Calculated properties

r²SCAN run on SrCaTiMnO6 (Pmmm) finished: net magnetization = 0.30 μB/atom
GGA-PBE run on cubic CaRuO3 finished: net magnetization = 0.37 μB/atom
GGA-PBEsol run on Ru2PtCoAl2 (P4mm), (110) surface, 8.2 Å film finished: net magnetization = 0.36 μB/atom
GGA-PBE run on PtNi3 (C2/m), (100) surface, 4.2 Å film finished: net magnetization = 0.66 μB/atom